Computed values

r2SCAN + spin-orbit coupling gives Cs6CaS4 in No. 186 a r2SCAN gap with the coupling of 2.47 eV.
r2SCAN+rVV10 gives Rb3Pb2I2Br5 in No. 139 a mean electron effective mass of 0.33 electron masses.
DFT (r2SCAN) gives Ni2RhSi4 in R-3m an elastic constant (C11) of 254 GPa, an elastic constant (C12) of 174 GPa, an elastic constant (C13) of 97.2 GPa, an elastic constant (C33) of 364 GPa, an elastic constant (C44) of 104 GPa and an elastic constant (C14) of 18.2 GPa.
DFT (r2SCAN) gives La2Al2Si in No. 63 a mean Bader basin volume (La) of 25.4 Å³, a mean Bader basin volume (Al) of 21.7 Å³ and a mean Bader basin volume (Si) of 33.7 Å³.
DFT (r2SCAN) gives YCuAl2 in No. 63 a states at the Fermi level of 0.49 per eV per atom.
r2SCAN+rVV10 predicts that C10H16Ga2 in No. 14 has a band centre from the valence band top (filled shells, H 1s) of -5.42 eV.
r2SCAN+rVV10 gives KAuPuSe3 in No. 63 a volume of 26.7 Å³ per atom.
r2SCAN shifted to the HSE06 gap predicts that Li4HfTiO6 in C2 has a refractive index at long wavelengths of 1.96, an electronic permittivity of 3.84, a refractive index at 589 nm of 2.00, a birefringence at long wavelengths of 0.089, a birefringence at 589 nm of 0.098 and a Abbe number of 34.
r2SCAN+U gives Ba2Cu2VF12 in No. 2 a net magnetic moment of 0.00 μB per atom.
DFT (r2SCAN) predicts that BaMn3Ge2 in No. 194 has a volume of 21.5 Å³ per atom.
DFT (r2SCAN) predicts that Sr2NiRh4Sn3 in No. 115 has a net magnetic moment of 0.00 μB per atom.
DFT (r2SCAN) predicts that NiSbP in No. 14 has a field gradient Vzz (Ni) of -0.76 ×10²¹ V/m², a field gradient's asymmetry (Ni) of 0.76, a quadrupole coupling size (Ni) of 2.96 MHz, a highest NQR line (Ni) of 1.62 MHz, a field gradient Vzz (Sb) of 7.41 ×10²¹ V/m² and a field gradient's asymmetry (Sb) of 0.65.
r2SCAN+U predicts that CsMn3O6 in No. 5 has a nearest neighbours (Mn–O) of 1.88 Å and a nearest neighbours (Cs–O) of 3.08 Å.
DFT (r2SCAN) predicts that Sm2PdO4 in Cmce has an electron density of states mass of 4.1 m_e, an effective density of conduction states at 300 K of 2.1e+20 per cm³, a distance to the next conduction band of 3.09 eV, a hole mass of 2.1 m_e, a hole density of states mass of 13 m_e and an effective density of valence states at 300 K of 1.2e+21 per cm³.
DFT (r2SCAN) predicts that Mg8Ni in No. 139 has a volume of 20.2 Å³ per atom.
DFT (r2SCAN) gives Rh4Zn2GaSn in No. 123 a bulk modulus of 200 GPa.